First-principles data

LaYSc2O6 in Cm, (010) surface, 5.2 Å film | DFT (LDA) (remark: doubtful: it includes the strain energy of another functional's geometry) | surface energy: 1.53 J m-2
(010)-oriented Al3Ga2InAs6 surface in Cm, film thickness 12.2 Å | PET-OMAD-S (machine-learned potential) | surface energy: 0.69 J m-2